Simulation summary

According to hybrid DFT (HSE06), hexagonal BiIn [#186] has a density of states within about 0.2 eV of the Fermi level of 0.027 states/eV per atom.
According to mBEEF, TiAg3S4 [P-43m] has a density of states within about 0.2 eV of the Fermi level of 0.594 states/eV per atom.
At the DFT (PBEsol) level, hexagonal AlRuTi<sub>4</sub>C<sub>2</sub> [#187] (same cell size and shape as Zr<sub>4</sub>RuAlC<sub>2</sub>) shows a density of states within about 0.2 eV of the Fermi level of 0.716 states/eV per atom.
According to hybrid DFT (HSE06), tetragonal Ga<sub>4</sub>V<sub>2</sub>Ag [#139] has a density of states within about 0.2 eV of the Fermi level of 0.372 states/eV per atom.
At the r2SCAN+SOC level, hexagonal SnN [#189] shows a density of states within about 0.2 eV of the Fermi level of 0.137 states/eV per atom.
At the HISS level, monoclinic Sc<sub>4</sub>CN [#10] shows a density of states within about 0.2 eV of the Fermi level of 0.478 states/eV per atom.
At the rMS-RPBEl level, tetragonal InY<sub>3</sub> [#123] shows a density of states within about 0.2 eV of the Fermi level of 1.135 states/eV per atom and a mean Fermi velocity of 2.266 10⁵ m/s.
According to DFT (PBEsol), YPdAl5 [P4/mmm] (on the lattice of YNiAl5) has a density of states within about 0.2 eV of the Fermi level of 0.294 states/eV per atom.
According to DFT (PBEsol), PdCuZn [I4mm] (on the lattice of PdAuZn) has a density of states within about 0.2 eV of the Fermi level of 0.296 states/eV per atom and a mean Fermi velocity of 8.455 10⁵ m/s.
According to DFT (PBEsol), cubic AlMn [#221] (-1% biaxial strain parallel to (111)) has a density of states within about 0.2 eV of the Fermi level of 1.055 states/eV per atom, a mean Fermi velocity of 2.622 10⁵ m/s, a spin polarisation near the Fermi level of -83.71 %, a largest spin moment on one atom of 1.825 μB and a mean in-plane stress, positive in tension of -3.683 GPa. In the lab, unstrained AlMn (τ, P4/mmm) shows an ordered moment of 1.94 μB (for Mn).
According to SOGGA, hexagonal InPd<sub>3</sub>Au<sub>2</sub> [#187] has a density of states within about 0.2 eV of the Fermi level of 1.199 states/eV per atom.
At the DFT (PBEsol) level, cubic Mg<sub>2</sub>Ca<sub>6</sub>O [#225] shows a density of states within about 0.2 eV of the Fermi level of 0.850 states/eV per atom.
At the hybrid DFT (HSE06) level, L12 Pt<sub>3</sub>Fe (remark: not the ground state) shows a density of states within about 0.2 eV of the Fermi level of 0.335 states/eV per atom, a spin polarisation near the Fermi level of -22.17 % and a largest spin moment on one atom of 3.851 μB. In the lab, it shows an ordered moment of 3.3 μB (Cu3Au type, for Fe, atomically ordered, neutron diffraction).
At the DFT-LDA level, rhombohedral GaZr<sub>2</sub>P [#166] shows a density of states within about 0.2 eV of the Fermi level of 0.332 states/eV per atom and a mean Fermi velocity of 3.525 10⁵ m/s.
According to hybrid DFT (HSE06), monoclinic Mo<sub>2</sub>WTa [#12] has a density of states within about 0.2 eV of the Fermi level of 0.300 states/eV per atom and a mean Fermi velocity of 8.874 10⁵ m/s.
According to MS0, tetragonal Pt<sub>2</sub>YCa [#123] (+1.5% [001] uniaxial strain) has a density of states within about 0.2 eV of the Fermi level of 0.432 states/eV per atom, an energy relative to the unstrained cell of 1.536 meV/atom and a uniaxial stress, positive in tension of 1.353 GPa.